Computed values

[DFT-PBE] monoclinic RbH2PO4 [P21/m]: average distance between Rb and its 17 nearest neighbours = 3.294 Å
[DFT-PBEsol] tetragonal TlGaSe2 [I4/mcm], (100) slab, film 11.7 angstroms in thickness: ionization potential (IP) = 5.35 eV